hybrid DFT (HSE06) predicts that Ru substituting for Hf (Ru_Hf) in m-hafnium oxide (total spin moment of 2 μB in the 0 charge state and 1 μB in the -1 charge state) (remark: the host also self-traps holes; such energies were too low in their lab check) has an E_em^vert (h⁺ capture, initial q = -1) of 1.92 eV and a vertical photoionisation energy for hole release from charge state 0 of 3.62 eV.
DD-r²SCAN gives the Ti interstitial (Ti_i) in 4H-silicon carbide (total spin moment of 1 μB in the +3 charge state and 2 μB in the +2 charge state) (remark: such values missed their lab check) a vertical emission energy for radiative electron capture at charge state +3 of 2.27 eV, a vertical excitation energy from the defect level to the CBM, initial charge state +2 of 3.09 eV, an E_em^vert (h⁺ capture, initial q = +2) of 0.41 eV and a vertical photoionisation energy for hole release from charge state +3 of 1.23 eV.
DFT (r2SCAN) gives Au substituting for Si (Au_Si) in quartz (silica) (P3_221) (total spin moment of 2 μB in the +1 charge state and 1 μB in the 0 charge state) (remark: such energies were too low in their lab check) a vertical emission energy for radiative electron capture at charge state +1 of 5.53 eV and a vertical photoionisation energy for hole release from charge state +1 of 1.07 eV.
hybrid DFT (HSE06) gives the Sb–vacancy pair (E center) (Sb_Si–V_Si) in silicon (Si) (total spin moment of 0 μB in the +1 charge state and 1 μB in the 0 charge state) (remark: the spin is unsure; such energies were too low in their lab check) a vertical emission energy for radiative electron capture at charge state +1 of 0.81 eV, a vertical excitation energy from the defect level to the CBM, initial charge state 0 of 1.05 eV, an E_em^vert (h⁺ capture, initial q = 0) of 0.08 eV and a vertical photoionisation energy for hole release from charge state +1 of 0.33 eV.